Q: What does DFT-r2SCAN give for WVS4 (space group Pmma, #51) (remark: doubtful: it includes the strain energy of another functional's geometry)?
A: The formation energy per atom is -0.93 eV/atom.

Q: What does DFT-PBEsol give for MgCu2Se2 (space group R-3m, #166)?
A: The formation energy per atom is -0.50 eV/atom.

Task: estimate the MS-PBEl result for TaNb6Co6 (space group R-3m, #166) (remark: doubtful: it includes the strain energy of another functional's geometry).
Answer: formation energy per atom -0.20 eV/atom

Task: estimate the DFT-r2SCAN result for CaPtGeSi2 (space group I4mm, #107).
Answer: formation energy per atom -0.64 eV/atom